crystal; symmetry; system; theory; result
Y2IrSi2; P4/mbm; -; r2SCAN+SOC; ΔH_f -1.0 eV atom⁻¹
D022 MoNi3; I4/mmm; (100) surface, 5.3 Å film; DFT-PBEsol; density of states N(E) averaged over approximately E_F ± 0.2 eV 1.164 states/eV per atom
lautite (CuAsS); #62; Br atom occupying a S lattice site (Br_S), substituted fraction x = 1/8; DFT (r2SCAN); substitutional energy 0.8 eV
Ti2GaN; P63/mmc; Ta substituting for Ti, 1 in 16; DFT (r2SCAN); substitutional energy 1.1 eV